Simulation summary

- PtTeBr2 (P21/m): TPSS calculated E_gap 1.0 eV
- La2NiZnSi2 (Pmm2), on the lattice of Y2NiZnSi2: HISS calculated E_gap 0.0 eV
- Sc3RuAl2 (P4/mmm): mBEEF calculated E_gap 0.0 eV
- Hf₂TaNbN₄ (P3m1): DFT (r2SCAN) intrinsic resistivity at 300 K 64 uOhm cm